DFT results

BAs (F-43m), Sn substituting for B at the (111) coherent twin boundary, polar rotation twin boundary, defect charge +1, with respect to the same defect in the bulk on the lower-energy side / r²SCAN (VASP) (remark: not checked against measurements; uncertain by about 0.005 eV from the potential step across the fault) / segregation energy E_seg (negative if favourable) in locally hexagonal stacking, 1.1 Å from the fault centre on the anion-face side: -0.139 eV / site energy at 1.7 Å from the fault center toward the cation face (cubic stacking): -0.064 eV / segregation energy E_seg (negative if favorable) in locally cubic stacking, 3.8 Å from the fault center on the anion-face side: 0.015 eV / site energy at 4.5 Å from the fault center toward the cation face (cubic stacking): 0.027 eV / segregation energy E_seg (negative if favorable) in locally cubic stacking, 6.6 Å from the fault center on the anion-face side: 0.000 eV
romarchite (SnO), Ag substitutional on Sn, chemical potentials referenced to the elemental phases / hybrid DFT (HSE06) (remark: an unsure finite-size correction; not checked against measurements) / midgap formation energy: 1.26 eV / most stable charge state with the Fermi level at midgap: -1 e / defect formation energy of the -1 charge state for EF at the valence band edge: 1.43 eV
V-doped 2H-MoS2 (P63/mmc, 12.5% of Mo sites substituted, 2.3×10²¹ cm⁻³), bulk layered compound, periodic impurities in the neutral charge state, lattice vectors from r2SCAN+rVV10 before doping, SOC off / LAK on r²SCAN+rVV10 geometries (remark: not checked against measurements) / mean energy of the V d level in the valence band (above the valence band edge): -0.920 eV / bottom of the V d level in the valence band (above the valence band edge): -1.28 eV / top of the V d level in the valence band (above the valence band edge): -0.490 eV / filling of the V d level in the valence band: 82 % / share on V of the V d level in the valence band: 29 %
unpassivated, adsorbate-free Si(001) surface, 2×1, reaction PH3(g) → PH2* + H* (dissociative adsorption) at neighbouring atoms of two dimers in one row (bare Ge and bare Ge), slab model with a 2.36 nm² lateral cell / r²SCAN+rVV10 / zero-point vibrational contribution to the energy of the activated complex, relative to the separated reactants: -0.03 eV
Br2/RuAl(110), clean surface, coverage 1.00 per nm², reacted: split into 2 × Br (on Ru), 1 Br-Br bond opened / rev-vdW-DF2 (remark: the same calculation in r2SCAN+rVV10 missed its lab check) / reactive chemisorption energy, gas-phase reference (negative = exothermic): -4.45 eV
amorphous InGaO_x (In/Ga = 1/1), In atom (bonded to 5 O; 3.47 Å from the defect) at an O vacancy (charge 0; the missing O was bonded to 1 In and 3 Ga; nearest metals In at 1.5 Å, Ga at 1.6 Å, Ga at 2.7 Å, Ga at 2.7 Å and Ga at 3.1 Å) / DFT (r2SCAN) (remark: not checked against measurements; a learned potential made the glass; includes a lasting rearrangement of the glass; with the core hole its sign may differ) / initial-state In 1s core-level shift (CLS) from the mean In binding energy in the defect-free film: 0.39 eV / defect-induced initial-state shift in the In 1s binding energy of the same atom: 0.05 eV
scission of the Si-N bond of SiF3-NHSiH3 (a Si3N4 model cluster) by H2PO4⁻ in aqueous solution, associative attack at 1 molar etchant, with 3 more water molecules included explicitly / LC-ωPBE-D3(BJ)/SMD//B3LYP-D4 (remark: this method missed its lab check; ωB97M-V's Si-N barriers are far below those from measured etch rates) / activation free energy at 25 °C (largest rise from the reactants or any earlier minimum): 41.4 kJ mol⁻¹ / log10 of the Eyring rate constant per bond (s⁻¹) at 25 °C and 1 M etchant: 5.5
free pair of neutral calcium and vanadium atoms, most stable electronic state found, E = 0 for the dissociated atoms / scalar-relativistic LDA (remark: not checked against measurements) / energy relative to the separated atoms at R = 0.5 Å: 909.9 eV / energy relative to the separated atoms at R = 0.6 Å: 531.0 eV / energy relative to the separated atoms at R = 0.7 Å: 301.5 eV / energy relative to the separated atoms at R = 0.8 Å: 174.6 eV / energy relative to the separated atoms at R = 0.9 Å: 109.2 eV / energy relative to the separated atoms at R = 1 Å: 70.64 eV
Pca2_1 HfO2 (001) slab in vacuum (6 cation layers), polar direction [001], HF taken up on top and bottom (1 each per 26 Å² cell), faces identified by the polarization of the freshly cut slab / LDA on r²SCAN+rVV10 geometries (remark: not checked against measurements) / E_rel of the parent crystal (reference: bulk monoclinic P21/c): 48.6 meV per cation
gaseous MoMeCl3, name: trichloro(methyl)molybdenum / ωB97M-V without VV10//ωB97X-D3(BJ) (remark: not checked against measurements) / rotationally averaged electronic polarisability in the static limit: 15.0 Å^3
3C-SiC (F-43m), H substitutional on C, uncharged, unpaired electrons: 1, H shifted off its ideal site / DFT (PBEsol) (remark: from a small supercell, whose images affect the defect strongly) / hydrogen–silicon separation (2 closest Si atoms neighbouring H or its initial position): 1.64 Å / H–Si stretching force constant for the 2 nearest Si atoms among the neighbors of H and of its initial site: 3.2 eV/Å² / interatomic distance between H and the 3rd through 4th nearest of the silicon atoms neighboring it or its unrelaxed position: 2.53 Å / radial force constant for the 3rd to 4th shortest H–Si contacts (counting Si atoms neighbouring H or its unrelaxed site): 0.7 eV/Å²
HCHO on am-SiO2 with a surface OH concentration of 4.1×10¹⁴ cm⁻², coverage 0.69 per nm², reacted: its O on 1 Si, its C on 1 O, inserted into a surface bond, and in the surface 1 Si-O bond opened / ωB97M-V//r²SCAN+rVV10 (remark: the same calculation in r2SCAN+rVV10 missed its lab check; one small patch, and a learned potential made the glass; the surface is metastable, as it has a lower form; other products may be lower) / reactive chemisorption energy, gas-phase reference (negative = exothermic): -1.57 eV
shorted GaN thin-film capacitor (wurtzite structure, (0001) orientation) with MoN(0001) electrodes terminated by nitrogen, 8 cation layers in the film, MoN (NiAs prototype) strained to the film's in-plane lattice, sharp-interface monodomain model, layers indexed from tail to head of P / r²SCAN+rVV10 (remark: not checked against measurements; an electrode reconstructed) / mean QTAIM charge of the cations in cation plane 1: 1.61 e / mean QTAIM charge of the cations in cation plane 2: 1.60 e / mean QTAIM charge of the cations in cation plane 3: 1.62 e / mean QTAIM charge of the cations in cation plane 4: 1.62 e / mean QTAIM charge of the cations in cation plane 5: 1.62 e / mean QTAIM charge of the cations in cation plane 6: 1.62 e
monoclinic HfO2(010) film with W(110) top and bottom electrodes and 5.6 × 10¹⁴ cm⁻² of extra oxygen, Hf atom (bonded to 6 O at 1.99 to 2.11 Å; 2.9 Å into the monoclinic HfO2(010) from the electrode's outer plane) in a stack / LAK ΔSCF on r²SCAN geometries (remark: atoms' shifts narrowly missed their lab check; one small model of the interface; a final state screened by an electron from the metal, up to 1 eV under the poorly screened one; the oxide's binding energies are probably too high) / Hf 4f chemical shift with respect to HfF4 vapour (solid's binding energy from the Fermi level, vapour's from the vacuum level): -8.29 eV
hydroxyl-covered (0001) face of alpha-Al2O3 with 15.3 bridged OH groups/nm², band of the Mo-O stretch of O bonded to Al and Mo (one mode per cell) at the reacting site after the step O-H* + MoF6 → O-MoF5* + HF, computational cell 1.4 nm² in area / r²SCAN+rVV10 (remark: the product may have lower forms) / average length of the stretching bonds: 1.759 Å / Cartesian force constant of the bonded pair projected onto the bond axis: 31.9 eV/Å² / contrib. of named motion to band: 76 %
bare NiAl(110), surface Ni atom (bonded to H, 6 Al and 4 Ni; 0.2 Å below the adsorbate-free surface's top heavy atom; one of 2 alike) beside reacted HI (split into I (on Al and Ni) and H (on Ni)), coverage 1.08 per nm² / PBEsol ΔSCF on r²SCAN+rVV10 geometries (remark: its lab check passed, but had no case like this; other products may be lower) / Ni 2p3/2 binding energy (referenced to the Fermi level, calibrated to one measured line): 852.78 eV / XPS chemical shift of Ni 2p3/2 from the substrate component: -0.09 eV
bare (110) face of tungsten, reaction [C4H10O3Si]H* + MoCl5 → [C4H10O3Si]MoCl4* + HCl at a full inhibitor layer of butyltrihydroxysilane (bound by Si(nBu)(OH)3 → SiC4H11O3* + ½ H2; 5.4 per nm²), less one molecule per cell,, 1.48 nm² periodic slab, gas held at 10 Pa / transition-state theory on optB88-vdW//r²SCAN+rVV10 (remark: not checked against measurements; an unconfirmed saddle; each molecule is taken to wait as the bound ion; the adsorbed precursor is ionized, so this holds only at about one per cell; the reference layer relaxed to a lower form; the separated products may be too high; with estimated vibrations) / log10 of the site-normalized net reaction rate in s⁻¹ at 250 °C, with competing channels neglected: -0.7 / log10 of the site-normalized net reaction rate in s⁻¹ at 400 °C, with competing channels neglected: 2.0 / log10 of the site-normalized net reaction rate in s⁻¹ at 550 °C, with competing channels neglected: 3.5
β-Si3N4(0001) with 6.0 NH2 and 6.0 NH per nm², band of the symmetric C-H stretch of CH2 bonded to two C (mixed with the symmetric C-H stretch of CH3 bonded to C; one mode per cell) at the reacting site after the step N-H* + Si(nPr)Cl3 → N-Si(nPr)Cl2* + HCl, 1.5 nm² cell / DFT (PBEsol) (remark: not checked against measurements; the product may have lower forms; rough, from few k-points) / IR band intensity per simulation cell (sum over both field directions parallel to the surface): 24 km/mol
ligand substitution reaction [In(NH2OH)2(H2O)4]³⁺ + NH2OH → [In(NH2OH)3(H2O)3]³⁺ + H2O in water, ligand, in any protonation state: hydroxylamine / r²SCAN-D4/SMD//B3LYP-D4 with no outer waters (remark: the same calculation in ωB97M-V/SMD missed its lab check; the method's mean absolute error on like measurements is 8.8 log units) / common logarithm of the equilibrium binding constant at 25 °C: 4.0
porous low-k organosilicate glass (SiCOH) with two methyl groups per three Si atoms (simulated as Si27C18O45H54), reaction Si-O + HCl → Si-Cl + H-O of one molecule with one Si-O bond, one representative site, d(Si–O) = 1.62 Å, ∠Si–O–Si = 150°, attacked Si bound to 3 O + 1 C, leaving O to 2 Si / transition-state theory on r²SCAN+rVV10 (remark: not checked against measurements; the glass is a bond-switching model; may be several orders of magnitude too high; rough, as the saddle's unstable mode wasn't resolved; no tunnelling or back reaction) / log10 rate coefficient (s⁻¹, molecule already at the bond, 25 °C): -15.4 / base-10 logarithm of the per-bond reaction rate in s⁻¹ under equilibrium with the gas phase (p = 1 bar, T = 25 °C): -15.9
dissociation of adsorbed CH2NH2 into adsorbed CHNH2 and H on Mo/Si-terminated tetragonal MoSi2(110) / RPBE//rev-vdW-DF2 / Ea from the adsorbed reactant: 0.98 eV
electron-impact ion-pair formation from gas-phase HfOF2 giving HfOF⁺ and F⁻ / PBE0-D3(BJ)//ωB97X-D3(BJ) (remark: not checked against measurements) / 0 K thermochemical limit for the reaction: 10.78 eV
amorphous InGaO_x (In/Ga = 3/1), O atom (neighbours In at 2.12 Å (which has 5 O), In at 2.16 Å (5 O), In at 2.27 Å (5 O), In at 2.34 Å (4 O); 3.14 Å from the defect) at an O vacancy holding one H (charge -1; as H on metal; the missing O was bonded to 4 In; nearest metals Ga at 1.6 Å, In at 2.2 Å, In at 2.3 Å, In at 2.6 Å and In at 3.7 Å) / LAK on r²SCAN geometries (remark: such values missed their lab check; a learned potential made the glass; it may ionize in a larger cell; metals trap two of the electrons, and in HSE06 such forms are almost never as stable as charge +1) / ¹⁷O QCC (C_Q): -2.15 MHz / asymmetry ηQ of the quadrupole coupling tensor: 0.60
gas-phase dissociation InCl2(NMe2)⁺ → InCl2⁺ + NMe2 / ωB97M-V//ωB97X-D3(BJ) (remark: not checked against measurements) / ΔE of dissociation at 0 K: 2.46 eV
ZnCu (Pm-3m), slip along [001] on the (100) plane / PBEsol on r²SCAN geometries (remark: not checked against measurements) / unstable stacking fault energy γ_usf with relaxation only normal to the slip plane: 1159 mJ/m²
a-InGaZnO4 obtained at a quenching rate of 270 K ps⁻¹, O atom (bonded to 3 In and 1 Zn; 3.85 Å from the defect) at an O vacancy holding one H (charge +1; as H on metal; the missing O was bonded to 1 In and 3 Zn; nearest metals Zn at 1.9 Å, Zn at 2.3 Å, In at 2.6 Å, Zn at 2.9 Å and Ga at 3.2 Å) / DFT (r2SCAN) (remark: not checked against measurements; a learned potential made the glass; includes a lasting rearrangement of the glass; without the cell's charged background, about 0.2 eV higher per unit of positive charge; with the core hole its sign may differ) / initial-state O 1s core-level shift (CLS) from the mean O binding energy in the defect-free film: -0.21 eV / defect-induced initial-state shift in the O 1s binding energy of the same atom: -0.64 eV
Mo (Im-3m), 1/2[1-11](110) slip, in-plane biaxial strain of +2% (positive = tensile) / LDA on r²SCAN geometries (remark: not checked against measurements) / unstable stacking fault energy γ_usf with relaxation only normal to the slip plane: 1518 mJ/m²
loss of one H atom from adsorbed CH2CH to the Al/Co-terminated CoAl(110) surface, leaving CH2C* and H* / harmonic transition-state theory on r²SCAN+rVV10//rev-vdW-DF2 (remark: the same calculation in rev-vdW-DF2 missed its lab check on barriers; the slab's lower magnetic state isn't used) / log10(kf/s⁻¹) at 200 °C: 10.4 / log10(kf/s⁻¹) at 300 °C: 10.9 / log10(kf/s⁻¹) at 400 °C: 11.3 / log10 of the reverse reaction rate per site in s⁻¹ at unit coverages and 300 °C: 4.0
2L MoSe2 (3R, AbA/BcB), biaxial strain ε = +4%, site order: bottom to top, uppercase = anion / rev-vdW-DF2 (remark: not checked against measurements) / VBM energy with the top-side vacuum level set to zero: -5.176 eV / CBM energy referenced to the top-surface vacuum level: -4.634 eV
wurtzite GaN (P63mc), Pd on Ga's site / hybrid DFT (HSE06) (remark: a charge may not be stable) / highest thermodynamically stable charge state: 2 e / lowest thermodynamically stable charge state: -2 e
gas-phase ion-pair formation e⁻ + Co(NH2)(chd) → Co(chd)⁺ + NH2⁻ + e⁻, chd: 1,3-cyclohexadiene / ωB97M-V//ωB97X-D3(BJ) (remark: not checked against measurements; a ground state's spin is unsure) / 0 K thermochemical limit for the reaction: 8.47 eV
In2PtCa (Cmcm), r2SCAN cell and atomic positions, with b > c > a / hybrid DFT (HSE06) / Fermi velocity averaged over the Fermi surface: 8.71 ×10⁵ m/s